Computed values

When N replacing O in zircon (O$_{4}$SiZr) (charge 0, spin 1/2, about Cs symmetry, nucleus: O with 1 Si at 1.62 Å and 2 Zr at 2.13 to 2.27 Å, 2.81 Å from the atom with the most spin, mean of 2 alike) is calculated with HSE, the isotropic ¹⁷O hyperfine coupling a is -2.35 MHz, the axial ¹⁷O hyperfine coupling b (A∥ = a + 2b) is -2.66 MHz, the net spin on the atom (in its Voronoi cell) is 0.013 electrons and the net p spin on the atom (in its PAW sphere) is 0.011 electrons.
When CrB-type BTa is calculated with r2SCAN+rVV10//rev-vdW-DF2 (remark: not checked against measurements), the formation energy is -0.9 eV per atom.
We ran ωB97M-V/SMD//B3LYP-D4 on the formation of CH$_{3}$COOH and Si(OH)(GeH$_{3}$)(SiH$_{3}$)(OSiH$_{3}$) from CH$_{3}$C(O)OOH and Si(OH)(GeH$_{3}$)(SiH$_{3}$)$_{2}$ in aqueous solution (1 M undissociated species in pure water, implicit solvent only) (remark: checked against only a few measurements) and found that its Gibbs energy of reaction at 25 °C is -522.1 kJ/mol and its electronic energy of reaction is -528.4 kJ/mol.
We ran GGA-PBEsol on polar orthorhombic (Pca21) Hf0.5Zr0.5O2 with Al on 6.25% of the cation sites and Ta on 6.25% of the cation sites ((001) film at -2% biaxial strain, one quasi-random Hf14Zr14Al2Ta2O64 cell) (remark: not checked against measurements) and found that its mean static permittivity (at fixed strain) is 23.1, its static permittivity normal to the film (at fixed strain) is 24.5, its mean optical permittivity is 5.32, its static permittivity along the long axis a (at fixed strain) is 20.1, its static permittivity along b (at fixed strain) is 24.6 and its static permittivity along the polar axis c (at fixed strain) is 24.5.
We ran HSE on an interstitially incorporated N$_{2}$ molecule in amorphous indium-zinc oxide (In:Zn molar ratio of 5:1) (at a site beside a void where it rests at charge 0 as an N2 molecule, with N bonded to In at 2.63 Å, and N bonded to In at 2.62 Å, Fermi level at the conduction band minimum, against N2 gas) (remark: a learned potential made the glass; not checked against measurements; without dispersion; one site in one model) and found that its formation energy (charge 0) is 1.89 eV.
We ran rev-vdW-DF2//r2SCAN+rVV10 on the reaction O-H* + SiMe2(NMe2)2 → O-SiMe2(NMe2)* + HNMe2 (first ligand exchange) on amorphous SiO$_{2}$ surface bearing 4.1 OH groups per nm² (surface cell area 1.45 nm²) (remark: r2SCAN+rVV10 missed its lab check on barriers; a higher saddle may lie on the way; one patch of a glass that a learned potential made; the saddle covers only a later part of the step) and found that its activation barrier (from the start of the path) is 0.65 eV and its transition-state energy (relative to the separated reactants) is -0.66 eV.
We ran GGA-PBEsol on cubic Ir [Fm$\bar{3}$m, cubic] (under equibiaxial tensile strain in the (110) plane, relaxed along the normal) (remark: past the first instability in r2SCAN) and found that its mean in-plane true stress (at 8% biaxial strain) is 43.9 GPa, its mean in-plane true stress (at 10% biaxial strain) is 48.7 GPa, its mean in-plane true stress (at 12% biaxial strain) is 51.7 GPa, its mean in-plane true stress (at 14% biaxial strain) is 52.7 GPa, its mean in-plane true stress (at 16% biaxial strain) is 52.3 GPa and its mean in-plane true stress (at 18% biaxial strain) is 50.7 GPa.
When the reaction Mo(MeCp)(CO)2(NO) → O* + C8H7MoNO2* (Mo(MeCp)(CO)2(NO) = dicarbonyl(methylcyclopentadienyl)(nitrosyl)molybdenum) at a full inhibitor layer of bis(dimethylamino)dimethylsilane (bound by SiMe2(NMe2)2 → SiC4H12N* + C2H6N*; 1.3 per nm²) on W(110) (clean surface) (1.48 nm² surface unit cell) is calculated with r2SCAN+rVV10 (remark: an unconfirmed saddle; the inhibitors move aside, over an unknown barrier), the Bader charge of the reacting N atom at the transition state is -0.91 e and the Bader charge of the reacting O atom at the transition state is -0.87 e.
We ran binary-encounter-Bethe (BEB) theory on Hartree-Fock orbitals with an ωB97M-V threshold on gaseous Al(OiPr)3 (name: triisopropoxoaluminium) (remark: not checked against measurements) and found that its total electron-impact ionization cross section at 10 eV is 0.0172 Å², its total electron-impact ionization cross section at 12 eV is 0.453 Å², its total electron-impact ionization cross section at 15 eV is 2.42 Å², its total electron-impact ionization cross section at 20 eV is 8.67 Å², its total electron-impact ionization cross section at 30 eV is 18.7 Å² and its total electron-impact ionization cross section at 50 eV is 27.7 Å².
When loss of neutral OH from Hf(OH)$_{2}$⁻ to form Hf(OH)⁻ in the gas phase is calculated with ωB97M-V//ωB97X-D3(BJ) (remark: not checked against measurements; an electronic state is unsure), the dissociation energy at 0 K is 5.87 eV.
When Cu replacing Hf in monoclinic HfO$_{4}$Zr [Pc, monoclinic] (polar orthorhombic phase, Hf and Zr in alternate (001) planes, charge 0, spin 3/2, about C1 symmetry, nucleus: O with 1 Cu at 2.03 Å, 1 Hf at 2.36 Å and 1 Zr at 2.37 Å, 2.03 Å from the atom with the most spin) is calculated with HSE (remark: a lower, rearranged state exists), the principal ¹⁷O hyperfine value (smallest in size) is 0.73 MHz, the principal ¹⁷O hyperfine value (middle in size) is 18.7 MHz, the principal ¹⁷O hyperfine value (largest in size) is -111 MHz and the core-polarization part of the isotropic ¹⁷O hyperfine coupling is 41.9 MHz.
When one H2O molecule in organosilicate glass (SiCOH) with CH2 as a quarter of its bridges (modelled as Si32C16O48H32) is calculated with transition-state theory on r2SCAN+rVV10 (remark: not checked against measurements; the glass is a bond-switching model; uncertain by an order of magnitude or more; a real film may be far more permeable), the log10 of the permeability in mol/(m s Pa) (dilute gas, 200 °C, median over 5 cells) is -15.6 and the log10 of the permeability in mol/(m s Pa) (dilute gas, 400 °C, median over 5 cells) is -15.3.
When an O atom (bonded to 2 Ga and 1 Zn; 3.45 Å from the defect) at interstitial H (charge -1; as a hydroxyl; nearest metals Ga at 2.3 Å, In at 2.4 Å, Ga at 2.4 Å, Ga at 2.6 Å and In at 3.0 Å) in InGaZnO$_{4}$ with an amorphous structure is calculated with HSE06 on r2SCAN geometries (remark: such values missed their lab check; a learned potential made the glass; metals trap two of the electrons, and in HSE06 such forms are almost never as stable as charge +1; includes a lasting rearrangement of the glass), the quadrupole coupling C_Q of ¹⁷O is 4.92 MHz.
We ran r²SCAN on N on O's site in amorphous In-Ga-Zn oxide (In:Ga:Zn = 1:4:1) (at an O site originally bonded to Ga at 1.85 Å, Ga at 1.90 Å, Ga at 2.13 Å, Zn at 2.20 Å) (remark: a learned potential made the glass; not checked against measurements, and a related check on crystals missed; one site in one model; includes a lasting rearrangement of the glass) and found that its transition level above valence band (+1/-1) is 1.01 eV.
We ran PBEsol (partly with r2SCAN force constants) + T-matrix and Boltzmann transport on W replacing Ga in monoclinic Ga$_{2}$O$_{3}$ (1×10²⁰ defects per cm³ on octahedral gallium sites, each of charge +3, ignoring scattering by free electrons and holes) (remark: the same calculation in r2SCAN missed its lab check on dopants that give free carriers; the change in the bonds probably reaches beyond the atoms calculated) and found that its mean phonon-defect scattering rate from the mass change alone (1.5 THz) is 2.1 ns⁻¹, its mean phonon-defect scattering rate from the mass change alone (2 THz) is 13 ns⁻¹, its mean phonon-defect scattering rate from the mass change alone (3 THz) is 75 ns⁻¹, its mean phonon-defect scattering rate from the mass change alone (4 THz) is 48 ns⁻¹ and its mean phonon-defect scattering rate from the mass change alone (6 THz) is 22 ns⁻¹.
We ran RPBE on H$_{2}$S adsorbed on the bare (111) facet of Cu (intact molecule, surface coverage 1.14 nm^-2) (remark: the same calculation in r2SCAN+rVV10 missed its lab check) and found that its adsorption energy (negative if bound) is -0.03 eV.